DFT results

Q: What does DFT-PBE give for a neutral Ir vacancy (site 1 of 2) in TiRuIr2O8 (space group Pmmm) (24-atom cell, from the pure elements) (remark: doubtful)?
A: The formation energy E_f is 2.80 eV.

Task: estimate the DFT-PBE result for a neutral O vacancy defect (next to 2 Ge) in GeSiN2O (space group Cm) (30-atom supercell, referenced to the pure elements).
Answer: formation energy E_f 3.08 eV

Task: estimate the PET-OMat-S (machine-learned potential) result for a neutral C vacancy defect (site 3 of 3) in Zr8C3N5 (space group P1) (32-atom supercell, referenced to the pure elements).
Answer: formation energy E_f 1.46 eV

Task: estimate the DFT-PBEsol result for a neutral Zr vacancy defect (site 1 of 2) in Zr4TiC5 (space group C2/m) (30-atom supercell, referenced to the pure elements).
Answer: formation energy E_f 9.48 eV

Q: What does MACE-MPA-0 (machine-learned potential) give for a neutral W vacancy defect in TiWCS (space group P-6m2) (32-atom supercell, referenced to the pure elements)?
A: The formation energy E_f is 1.23 eV.

Task: estimate the DFT-r2SCAN result for a neutral Ge vacancy defect (site 6 of 7) in Ge7Sn (space group Pmn21) (32-site supercell, μ_Ge at the Ge-rich limit).
Answer: formation energy E_f 2.34 eV

Q: What does MACE-MPA-0 (machine-learned potential) give for a neutral Si-on-Ge antisite (site 3 of 4) in Ge4SiC (space group P3m1) (24-atom cell, from the pure elements)?
A: The formation energy E_f is -0.10 eV.

Task: estimate the rSCAN result for a neutral Ti vacancy defect in TiTaAl6 (space group Cmmm) (32-atom supercell, referenced to the pure elements) (remark: doubtful: it includes the strain energy of another functional's geometry).
Answer: formation energy E_f 2.37 eV

Task: estimate the DFT-PBE result for a neutral As vacancy defect in AlAs (32-site supercell, μ_As at the As-rich limit).
Answer: formation energy E_f 4.20 eV

Q: What does MACE-MPA-0 (machine-learned potential) give for a neutral Te vacancy defect (next to 3 Sb) in Ge2SbAsTe5 (space group P3m1) (36-atom supercell, referenced to the pure elements) (remark: doubtful: it includes the strain energy of another functional's geometry)?
A: The formation energy E_f is 1.04 eV.

Q: What does PET-OMat-S (machine-learned potential) give for a neutral N vacancy (next to 6 Zr) in HfZr2CN2 (space group P3m1) (24-atom cell, from the pure elements)?
A: The formation energy E_f is 3.38 eV.

Task: estimate the DFT (LDA) result for a neutral Sn vacancy defect (next to 6 Te) in Sn2GeSeTe2 (space group P3m1) (24-atom supercell, referenced to the pure elements) (remark: doubtful).
Answer: formation energy E_f 0.83 eV